DFT results

Task: estimate the DFT (r2SCAN) result for NdMg2Ag [Fm-3m].
Answer: nearest neighbours (Mg–Ag) 3.09 Å and nearest neighbours (Nd–Mg) 3.09 Å

Task: estimate the DFT (r2SCAN) result for TaPd4In [C2/m] (remark: metallic, and in good metals electrons carry most of the heat).
Answer: bulk over shear modulus 4.39, longitudinal sound speed 3.91 km/s, transverse sound speed 1.63 km/s, mean sound speed 1.85 km/s, Debye temperature 218 K and minimum lattice thermal conductivity 0.63 W/(m K)